Compound, Space group, Functional, Remark, Result
CsSrVO₄, P2₁/m, DFT (r2SCAN), elastically unstable, C46 -2.5 GPa
MnAgGa₂, P4/mmm, DFT (r2SCAN), -, C11 165 GPa; C12 44.3 GPa; C13 62.2 GPa; C33 125 GPa; C44 22.1 GPa; C66 50.7 GPa
Sn₅TeS₄, C2/m, r2SCAN+rVV10, -, C46 -18.7 GPa
Rh₂IrCu, P4/mmm, DFT (r2SCAN), -, C11 485 GPa; C12 137 GPa; C13 196 GPa; C33 326 GPa; C44 168 GPa; C66 133 GPa
Mn₆NiRh, P4/mmm, DFT (r2SCAN), -, C11 171 GPa; C12 81.2 GPa; C13 90.7 GPa; C33 168 GPa; C44 108 GPa; C66 115 GPa
Bi₄In₂S₉, P-3c1, r2SCAN+rVV10, -, C11 101 GPa; C12 64.6 GPa; C13 59.3 GPa; C33 90.7 GPa; C44 25.4 GPa; C14 -1.6 GPa
Ca₂AgIrO₆, P1, DFT (r2SCAN), -, C11 174 GPa; C12 82.8 GPa; C13 103 GPa; C22 127 GPa; C23 77.4 GPa; C33 136 GPa
Y₂Ni₂In, Cmmm, DFT (r2SCAN), -, C44 44.7 GPa; C55 50.8 GPa; C66 58.1 GPa